MgCdS2 (11-20) (P3m1, No. 156), film 6.2 angstroms in thickness | GGA-PBE | average nearest-neighbour interatomic distance: 2.437 Å | slab thickness between the outermost nuclei: 4.472 Å | shortest interatomic distance: 2.386 Å
NiIr (110) (P4/mmm, No. 123), film 7.5 angstroms in thickness | GGA-PBE | average nearest-neighbour interatomic distance: 2.550 Å | slab thickness between the outermost nuclei: 5.529 Å | shortest interatomic distance: 2.540 Å
NiFe (100) (C2, No. 5), film 8.1 angstroms in thickness | GGA-PBEsol | average nearest-neighbour interatomic distance: 2.424 Å | slab thickness between the outermost nuclei: 6.176 Å | shortest interatomic distance: 2.403 Å
CdZnO2 (11-20) (P3m1, No. 156), film 8.4 angstroms in thickness | GGA-PBEsol | average nearest-neighbour interatomic distance: 1.983 Å | slab thickness between the outermost nuclei: 7.170 Å | shortest interatomic distance: 1.866 Å
TaVP2 (100) (Imm2, No. 44), film 9.7 angstroms in thickness | GGA-PBE | average nearest-neighbour interatomic distance: 2.391 Å | slab thickness between the outermost nuclei: 8.317 Å | shortest interatomic distance: 2.245 Å
rock-salt hafnium(III) nitride (110) (Fm-3m, No. 225), film 4.8 angstroms in thickness | GGA-PBE | average nearest-neighbour interatomic distance: 2.215 Å | slab thickness between the outermost nuclei: 3.062 Å | shortest interatomic distance: 2.213 Å
TiPtSi2 (100) (Pmn21, No. 31), film 6.0 angstroms in thickness | GGA-PBEsol | average nearest-neighbour interatomic distance: 2.492 Å | slab thickness between the outermost nuclei: 4.292 Å | shortest interatomic distance: 2.421 Å
HgZnTe2 (R3m), (11-20) surface, 8.9 Å film | r²SCAN | average nearest-neighbour interatomic distance: 2.657 Å | slab thickness between the outermost nuclei: 7.562 Å | shortest interatomic distance: 2.600 Å
beta-plumbous oxide (Pbcm, No. 57), atomically thin sheet, layer count 2 | r2SCAN+rVV10 | average nearest-neighbour interatomic distance: 2.220 Å | thickness between the outermost atoms: 8.670 Å | average layer-to-layer distance: 5.948 Å
BiSbSe3, atomically thin sheet | GGA-PBE | average nearest-neighbour interatomic distance: 2.864 Å | thickness between the outermost atoms: 7.000 Å | unit cell dimension a: 4.124 Å | lattice constant b: 7.153 Å | mean nearest-neighbour (NN) distance of selenium for a coordination number of 3: 2.918 Å
ZrSnS2Se2 (Pm, No. 6), atomically thin sheet, 1 layer thick | PBE+D3(BJ) | average nearest-neighbour interatomic distance: 2.581 Å | thickness between the outermost atoms: 3.135 Å | unit cell dimension a: 3.670 Å | lattice constant b: 6.578 Å
TaPt3S8, atomically thin sheet | GGA-PBE | average nearest-neighbour interatomic distance: 2.418 Å | thickness between the outermost atoms: 2.655 Å | unit cell dimension a: 7.104 Å | mean nearest-neighbour (NN) distance of tantalum for a coordination number of 6: 2.485 Å | mean nearest-neighbour (NN) distance of platinum for a coordination number of 6: 2.415 Å